Calculated properties

r2SCAN+rVV10 gives adsorption system of COS on hydroxylated HfO2(-111) (monoclinic phase), 2.3 terminal and 2.3 bridging OH nm^-2 (coverage 0.76 per nm², intact) (remark: at best metastable, as a reacted form is lower in r2SCAN+rVV10) a shortest bond from adsorbate S to surface Hf of 2.78 Å, a shortest bond from adsorbate O to surface Hf of 2.27 Å, a shortest bond from adsorbate C to surface O of 1.37 Å, a largest change in S-C bond length on adsorption of 0.126 Å and a largest change in C-O bond length on adsorption of 0.091 Å.